Calculations on the (10-10) facet of Pd6Y2Sb3 in No. 189 (6.6 Å thick film) with MACE-MPA-0 (machine-learned potential) yield a γ_surf of 0.9 J/m².
With r2SCAN, we obtain for the (010) facet of ZnZr2Si in No. 38 (3.8 Å thick film) a workfunction of 3.7 eV.
With HSE06, we obtain for Ge(Bi) in Ru2BiLaO6 in No. 146 (on 1 of 4 sublattice sites) (remark: doubtful: the cells may be in different spin or electronic states, so their differences needn't come from the stated change) a DOS within ~0.4 eV of EF of 0.275 states/eV per atom.
Calculations on Sb substituting for Ge in AgCuHgGeTe4 in I-4 (1 in 4) with r2SCAN yield a ΔE_sub of 0.6 eV.
With HSE06, we obtain for V(Se)^{0} (site 4 of 5) in Cd8Se5Te3 in No. 156 (48-site supercell) a theoretical maximum gap around the Fermi energy of 1.035 eV and a theoretical energy of the lowest unoccupied state relative to the highest occupied state of 1.035 eV.
With LDA, we obtain for the (100) facet of PbCsBr3 in No. 63 (6.7 Å thick film) (remark: doubtful: it includes the strain energy of another functional's geometry) a γ_surf of 0.3 J/m².
Calculations on Li substituting for Au in Hf3Ir2Au3 in P-62m (1 in 9) with HSE06 (remark: doubtful) yield a DOS within ~0.4 eV of EF of 0.362 states/eV per atom.
Calculations on ZnY2Ge in No. 12 with r2SCAN yield a compression modulus of 72 GPa.
Calculations on the (100) facet of AuKCl2 in No. 12 (8.1 Å thick film) with WC yield a VBM depth below vacuum of 6.4 eV.
With MGGAC, we obtain for Hf(Ca) in WCaO4 in No. 15 (on 1 of 4 sublattice sites) (remark: doubtful: the moment doesn't fit the electron count, so bands are partly filled on this k-mesh) a theoretical maximum gap around the Fermi energy of 3.032 eV and a theoretical energy of the lowest unoccupied state relative to the highest occupied state of 0.000 eV.
With LDA, we obtain for a (110) slab of In2Sc3Mg (ca. 8 Å thick, outermost indium exchanged for thallium) a DOS within ~0.2 eV of EF of 1.401 states/eV per atom.
With rVV10, we obtain for Bi(Sn) (next to 3 S and 3 Se) in Sn4NbS8Se2 in No. 164 (on 1 of 16 sublattice sites) a ΔE_sub of 1.0 eV.
With HISS+SOC, we obtain for the (001) facet of MoWNb in No. 12 (9.0 Å thick film) a workfunction of 3.0 eV.
With r2SCAN, we obtain for the (100) facet of Co3W in No. 139 (7.1 Å thick film) (remark: doubtful) a net magnetization of 0.8 μB/atom.
With HSE06, we obtain for the (110) surface of Hf3Ru2Ni in P4/mmm (4.5 Å film) (remark: doubtful: it includes the strain energy of another functional's geometry) a γ_surf of 2.0 J/m².
With r²SCAN+D3(BJ), we obtain for the (001) facet of AuBa2O4 in No. 139 (19.3 Å thick film) (remark: doubtful: it includes the strain energy of another functional's geometry) a γ_surf of 0.7 J/m².
Calculations on O substituting for N (site 4 of 6) in ScGa2Al3N6 in P3m1 (1 in 18) with B3LYP (remark: doubtful) yield a total spin moment per cell of 0.500 μ_B and a largest single-site spin moment (m_max) of 0.078 μ_B.
With PBEsol, we obtain for Si(In) (next to 4 As) in AlIn4N2As3 in No. 8 (on 1 of 12 sublattice sites) a DOS within ~0.4 eV of EF of 0.131 states/eV per atom.
With SevenNet-l3i5 (machine-learned potential), we obtain for SrPtO3 in R-3 an atomic volume of 15 Å^3/atom.
Calculations on V(Co)^{0} (site 2 of 6) in Co8MoNb3 in No. 8 (36-site supercell) with HSEsol yield a DOS within ~0.4 eV of EF of 0.777 states/eV per atom.
Calculations on Nb(Mo) in MoP2 in No. 36 (on 1 of 12 sublattice sites) with r2SCAN yield a lattice constant a of 3.180 Å, a b-axis length of 11.22 Å, a unit-cell edge length c of 5.004 Å, a mean dopant-site bond length (CN = 7) of 2.533 Å and a ΔV/V (per-atom volumes) of 0.783 %.
Calculations on the (101) surface of Sc2PdCu2 in P4/mbm (12.3 Å film) with HSEsol yield a theoretical band gap Eg of 0.0 eV.
With BEEF-vdW, we obtain for the (10-11) surface of V5Co8 in R-3m (11.8 Å film) (remark: doubtful) a workfunction of 4.6 eV.
Calculations on RuPd2NiGe2 in P42/nmc with PET-OMat-S (machine-learned potential) yield a ΔHf of -0.3 eV/atom.